Computed values

Within r2SCANh, cotunnite O2Ti is found to have a formation energy of -3.09 eV per atom. In experiments on O2Ti (phase not stated), the formation enthalpy is -939.7 kJ/mol (298.15 K).
F5I2RbSc2 (space group I4/mmm, tetragonal) was studied in r2SCAN+rVV10, where its formation energy equals -3.26 eV per atom.
MnNiO5Sr2 (space group P4/mmm, tetragonal) was studied in DFT (r2SCAN), where its formation energy equals -2.33 eV per atom.
Within DFT (PBE), EuSiN2 (space group P21/c) is found to have a formation energy of -1.14 eV per atom.